DFT results

DFT (PBE) run on Cr3Si-type AlMo₃, neutral antisite Mo on the Al sublattice (Mo_Al), calculated in a cell of 32 atoms finished: average displacement of first-nearest-neighbor atoms away from the defect site = 0.012 Å, greatest distance moved by any host atom = 0.020 Å
DFT (PBE) run on MoNbTaSi₆ [P2], neutral antisite Nb on the Si sublattice (Nb_Si) (next to 1 Mo, 3 Nb, 9 Si and 1 Ta), calculated in a cell of 36 atoms finished: average displacement of first-nearest-neighbor atoms away from the defect site = 0.018 Å, greatest distance moved by any host atom = 0.134 Å